First-principles data

C3Cd2N6Sr [C2/m]; DFT-PBEsol; low-frequency dielectric constant 10.8
Gd2BiO2 [I4/mmm]; PBEsol+SOC; net magnetization 2.77 Bohr magnetons per atom
AsGaIn2Sb2 [P-4m2]; DFT (r2SCAN); V/N 30.8 Å^3/atom
NiSi4TiZr2 [Pm]; PET-OMat-S (machine-learned potential); Voigt–Reuss–Hill shear modulus 54.20 GPa; Hill Young's modulus EH 143.0 GPa; Poisson's ratio (Hill) 0.319; longitudinal wave speed cL in a polycrystal 6.180 km s⁻¹; vt (polycrystal) 3.183 km s⁻¹; Debye temperature from elastic constants 424.9 K
GaLiRh2 [Fm-3m]; RPA@r2SCAN; ΔHf -0.52 eV/atom
Sr2IrRuFe2Si4 [C222]; hybrid DFT (HSE06) (remark: doubtful); V/N 17.8 Å^3/atom
LiSbSr [P4/nmm]; GAM (remark: doubtful); CBM effective mass 0.49 m_0
ordered Ba1.5Ca0.5IrAgN [Fmmm]; MACE-MPA-0 (machine-learned potential); bulk modulus 45 GPa
AgBaBiS3 [P2_1/m]; SCAN+rVV10 (remark: doubtful); hole effective mass (harmonic mean over directions) 1.490 m_0
SrSeO4 (strontium selenate) [I4_1/amd]; DFT (r2SCAN); length of lattice vector a 7.501 angstrom; c-axis length 6.613 angstrom; density ρ 4.117 g/cm³; mean nearest-neighbor separation 1.793 angstrom [measured: SrSeO4 (orthorhombic): density = 4.23 g/cm³]
LiS2Y [P-3m1]; PET-OMAD-S (machine-learned potential); Voigt–Reuss–Hill shear modulus 26.05 GPa; Hill Young's modulus EH 65.85 GPa; second-order elastic constant C11 114.3 GPa; second-order elastic constant C12 35.22 GPa; second-order elastic constant C13 10.33 GPa; second-order elastic constant C33 87.43 GPa
AlAs4BGaIn [Pm], at 6 GPa; vdW-DF2 (remark: without LO-TO splitting); ω_max(Γ) 548 cm^-1